First-principles data

niobium monohydride [Cccm, no. 66] by PBEsol -> product of λ and the phonons' mean square energy 756 meV², logarithmic mean energy of the phonons that couple 22.8 meV
Al4NiCoLi [P4/mmm, no. 123] by r²SCAN -> largest atomic moment 0.74 μB, magnetisation 0.00 T, size of the spin polarisation at Fermi level 0.0 %, lead of parallel spins over the best other order -24 meV per magnetic atom